Compound  Space group  Theory  CBM effective mass [m_e]
europium orthotantalate  C2/c  r2SCAN meta-GGA  16.00
Mn(SeO4)2  C2/m  r2SCAN+rVV10  3.40
AgK4At3  Cmmm  r2SCAN+rVV10  0.53
ScNiAs  F-43m  r2SCAN meta-GGA  0.86
CaTlNaF6  P4_2nm  r2SCAN meta-GGA  0.89
PdKF5  C2/c  r2SCAN meta-GGA  2.60
BiNaK2O4  I-4  r2SCAN meta-GGA  0.66
ScLa2K3Se6  C2/m  r2SCAN+rVV10  0.76
olivine-type Ca2GeS4  -  r2SCAN+rVV10  1.10
Tc2O2F3  C2/c  r2SCAN meta-GGA  4.50
Ag3Na2RbAs2  R-3m  r2SCAN+rVV10  0.22
SnMnCu2SeS3  Cm  r2SCAN meta-GGA  0.21
VNb4MgO12  P1  r2SCAN+U  1.60
C16H18FN  C2  r2SCAN+rVV10  13.00
SnMg3Te4  P2/c  r2SCAN+rVV10  0.29
Tl5Se2I  I4/mcm  r2SCAN+rVV10  0.33